Simulation summary

Task: estimate the r2SCAN result for antisite P on the In sublattice paired with antisite P on the In sublattice in zinc-blende indium(III) phosphide.
Answer: pairing energy for P_{In}⁺ + P_{In}⁺ ⇌ (P_{In}–P_{In})²⁺ (> 0 is attractive) 0.91 eV and pairing energy for P_{In}⁰ + P_{In}⁰ ⇌ (P_{In}–P_{In})⁰ (> 0 is attractive) 0.86 eV

Q: What does r2SCAN give for the (001) surface of MnCoGa2 (P4/mmm) (Ga-terminated, with Co beneath)?
A: The vacuum work function is 3.71 eV.

Q: What does r2SCAN give for the (01-12) surface of Ta6Fe7 (R-3m) (terminated by a half-occupied layer of Fe, with Ta, Fe and Ta2Fe2 beneath)?
A: The shift of the outer Fe atoms toward the vacuum, relative to the slab midplane is -0.11 Å.

Q: What does HSE06 give for Sr on La's site next to Zr on La's site in hexagonal La2O3 (P-3m1) (remark: a level of Zr_La(0) may be missing)?
A: The pairing energy for neutral pair from neutral constituents (> 0 is attractive) is 4.51 eV.

Task: estimate the r2SCAN with HSE06 band edges result for antisite P on the In sublattice in chalcopyrite In0.5Ga0.5P.
Answer: N_unpaired (q = +2) 0.00, N_unpaired (q = +1) 1, N_unpaired (q = 0) 0.00 and N_unpaired (q = -1) 1

Q: What does r2SCAN give for the (001) surface of YScIr2 (P4/mmm) (terminated by a half-occupied layer of Y, with Ir beneath)?
A: The vacuum work function is 2.15 eV.

Task: estimate the HSE06 result for Mg substituting for Al paired with a missing Al atom in theta-aluminium oxide (remark: Mg_Al–v_Al can rearrange into a lower defect).
Answer: pairing energy for neutral pair from neutral constituents (> 0 is attractive) 0.11 eV

Task: estimate the r2SCAN+rVV10 result for the random-alloy phase of W0.361Mo0.639Se2 (P63/mmc).
Answer: alloy formation energy relative to the end members -1.1 meV/atom, Ω (regular solution model) -0.014 eV per shared site, crystallographic density D_x 7.65 g/cm3 and excess volume over the linear Vegard interpolation between end members 0.0 %

Task: estimate the r2SCAN result for the (001) surface of Ru4Al13 (C2/m) (ending in Al over Al and 2 Ru).
Answer: vacuum work function 4.41 eV

Q: What does r2SCAN with HSE06 band edges give for an O interstitial in ZnTi(BO3)2 (P21/c)?
A: The zero-phonon energy for electron capture at a centre of charge -1 is 2.34 eV, the relaxation energy for electron capture in charge state -1 is 1.29 eV, the average phonon energy ⟨ħω⟩ for electron trapping at a defect of charge -1 is 91 meV, the Huang–Rhys factor S (lower bound, electron capture, q = -1) is 14.1, the classical CC-diagram barrier to nonradiative electron trapping by a defect of charge -1 is 0.21 eV and the photoluminescence peak energy for radiative recombination of a conduction-band electron with the defect in charge state -1 is 1.05 eV.

Task: estimate the r2SCAN result for the (001) surface of YFeNi4 (Cmmm) (ending in YNi2 over FeNi2).
Answer: vacuum work function 4.13 eV

Q: What does r2SCAN with HSE06 band edges give for Hf on Sc's site in Sc4C3 (I-43d) (in the growth that favours it most) (remark: further charges may be stable)?
A: The E_form (E_F at midgap) is 0.87 eV.